First-principles data

TaS$_5$ (space group P2$_1$/m), electrons by r2SCAN with spin–orbit coupling (remark: The undoped crystal's own electrons and holes change the coefficient by 10 μV/K or more up to 10²¹ per cm³ at 300 K, up to 10²¹ at 600 K and up to 10²¹ at 900 K, and the second set's often at heavier doping and lower temperature too. Those values hang on the overlap, and on giving electrons and holes the same relaxation time. r2SCAN can close a real gap. HSE06 gives these bands no gap) → Seebeck coefficient at 900 K and a carrier concentration of 1e+18 cm⁻³ -15 μV/K, Seebeck coefficient at 900 K and a carrier concentration of 1e+19 cm⁻³ -15 μV/K, Seebeck coefficient at 900 K and a carrier concentration of 1e+20 cm⁻³ -15 μV/K, Seebeck coefficient at 900 K and a carrier concentration of 1e+21 cm⁻³ -11 μV/K
Sc$_3$GaO$_6$ (space group R$\bar{3}$), holes by r2SCAN with spin–orbit coupling → Seebeck coefficient at 900 K and a carrier concentration of 1e+18 cm⁻³ 856 μV/K, Seebeck coefficient at 900 K and a carrier concentration of 1e+19 cm⁻³ 657 μV/K, Seebeck coefficient at 900 K and a carrier concentration of 1e+20 cm⁻³ 459 μV/K, Seebeck coefficient at 900 K and a carrier concentration of 1e+21 cm⁻³ 262 μV/K
antimony(V) oxide (Sb$_2$O$_5$) (space group C2/c), electrons by HSE06 with spin–orbit coupling → Seebeck coefficient at 900 K and a carrier concentration of 1e+18 cm⁻³ -468 μV/K, Seebeck coefficient at 900 K and a carrier concentration of 1e+19 cm⁻³ -274 μV/K, Seebeck coefficient at 900 K and a carrier concentration of 1e+20 cm⁻³ -109 μV/K
Ag2HgGeTe2Se2 (space group C2), holes by r2SCAN with spin–orbit coupling (remark: The undoped crystal's own electrons and holes change the coefficient by 10 μV/K or more up to 10¹⁸ per cm³ at 300 K, up to 10¹⁹ at 600 K and up to 10²⁰ at 900 K, and the second set's often at heavier doping and lower temperature too. Those values, of which some even have their sign reversed, hang on the gap, and on giving electrons and holes the same relaxation time. r2SCAN usually makes a gap too narrow. HSE06 gives these bands a gap of 0.46 eV) → Seebeck coefficient at 900 K and a carrier concentration of 1e+18 cm⁻³ -111 μV/K, Seebeck coefficient at 900 K and a carrier concentration of 1e+19 cm⁻³ -23 μV/K, Seebeck coefficient at 900 K and a carrier concentration of 1e+20 cm⁻³ 254 μV/K, Seebeck coefficient at 900 K and a carrier concentration of 1e+21 cm⁻³ 137 μV/K